Calculated properties

compound & symmetry & system & functional & result \\
\hline
thortveitite-type Sc$_2$Ge$_2$O$_7$ & C2/m & Cd dopant on a Sc site, site fraction 1/6 & r²SCAN & a-axis lattice constant 6.622 angstrom; unit-cell parameter b 8.752 angstrom; cell length c 4.919 angstrom; ⟨d⟩ from the doped site to its 6 NNs 2.363 angstrom; relative change in volume per atom 1.317 % \\
Mg$_4$ZnIn$_5$ & P$\bar{1}$ & - & r²SCAN & a-axis lattice constant 5.412 angstrom; unit-cell parameter b 6.309 angstrom; cell length c 7.178 angstrom; ρ$_{calc}$ 5.490 g/cm3; mean nearest-neighbor separation 3.060 angstrom; separation of the closest pair of atoms 3.046 angstrom \\